Calculated properties

trigonal SrMgZn<sub>2</sub>Si<sub>2</sub> (strontium magnesium zinc silicide) (P-3m1); HSE06; single-crystal elastic constant C33: 69.04 GPa; single-crystal elastic constant C44: 30.34 GPa; Poisson's ratio from the Hill-averaged bulk and shear moduli: 0.248; polycrystalline longitudinal sound velocity: 5.068 km/s; polycrystalline shear wave velocity: 2.933 km/s; Debye temperature Θ<sub>D</sub> from the average sound velocity: 354.5 K